Within r²SCAN, Ta8W in I4/mmm is found to have a stiffness matrix element C11 of 305 GPa, a stiffness matrix element C12 of 165 GPa, a stiffness matrix element C13 of 167 GPa, a stiffness matrix element C33 of 312 GPa, a stiffness matrix element C44 of 74.5 GPa and a stiffness matrix element C66 of 78.2 GPa. Within r2SCAN+rVV10, C4H4O5N in P-1 is found to have a stiffness matrix element C11 of 32.6 GPa, a stiffness matrix element C12 of 23.3 GPa, a stiffness matrix element C13 of 3.5 GPa, a stiffness matrix element C22 of 26.0 GPa, a stiffness matrix element C23 of 17.9 GPa and a stiffness matrix element C33 of 95.3 GPa. Within r²SCAN, Ca4PdPt2Ag in R-3m, No. 166 is found to have a stiffness matrix element C11 of 104 GPa, a stiffness matrix element C12 of 47.4 GPa, a stiffness matrix element C13 of 44.0 GPa, a stiffness matrix element C33 of 108 GPa, a stiffness matrix element C44 of 26.8 GPa and a stiffness matrix element C14 of -2.4 GPa. Within r²SCAN, La3Mg4Ga4 in Immm is found to have a stiffness matrix element C44 of 39.3 GPa, a stiffness matrix element C55 of 47.2 GPa and a stiffness matrix element C66 of 55.9 GPa. Within r2SCAN+rVV10, Sr(OH)2·H2O in Pmc21, No. 26 is found to have a stiffness matrix element C11 of 124 GPa, a stiffness matrix element C12 of 38.8 GPa, a stiffness matrix element C13 of 40.6 GPa, a stiffness matrix element C22 of 74.2 GPa, a stiffness matrix element C23 of 37.1 GPa and a stiffness matrix element C33 of 66.9 GPa. MgFeAlCr3O8 in P1 was studied in r2SCAN+U, where its stiffness matrix element C45 equals 2.2 GPa, its stiffness matrix element C46 equals 4.7 GPa and its stiffness matrix element C56 equals -1.4 GPa. ZrZn2In in P4/mmm was studied in r²SCAN, where its stiffness matrix element C11 equals 181 GPa, its stiffness matrix element C12 equals 68.5 GPa, its stiffness matrix element C13 equals 64.3 GPa, its stiffness matrix element C33 equals 161 GPa, its stiffness matrix element C44 equals 71.4 GPa and its stiffness matrix element C66 equals 78.1 GPa. Sr6InCr(BO3)6 in R-3 was studied in r2SCAN+U, where its stiffness matrix element C11 equals 150 GPa, its stiffness matrix element C12 equals 53.5 GPa, its stiffness matrix element C13 equals 66.3 GPa, its stiffness matrix element C33 equals 218 GPa, its stiffness matrix element C44 equals 52.9 GPa and its stiffness matrix element C14 equals 0.8 GPa.